DFT results

compound, symmetry, functional, hole effective mass along b [m0], valence-band hole effective mass at an angle of 9° to a [m0], valence-band hole effective mass at an angle of 9° to the reciprocal axis c* [m0]
Tl3Pb2NpS6, C2/m, r2SCAN+rVV10, 3.1, 3.5, 5.1